Calculated properties

Q: What does r²SCAN+rVV10 give for a 6-atom In cluster on bare TaC(100) (lowest flat-lying form)?
A: The minimum In-In interatomic distance in the cluster is 3.14 Å, the shortest interatomic distance to C in the surface is 2.38 Å, the Σq_Bader over the cluster atoms is 0.83 e, the net spin magnetization of the cluster by Hirshfeld partitioning is 0.0 Bohr magnetons and the E_adh, frozen free-cluster reference (positive = bound) is 9.77 eV.